First-principles data

With r²SCAN, we obtain for sodium hydride (F-43m, No. 216) a static permittivity of 5.7.

With r²SCAN, we obtain for SrCdO2 (P6_3mc) a calculated Kane energy of the transition across the least direct gap of 2.90 eV and a calculated height of the onset of absorption above the band gap of 0.07 eV.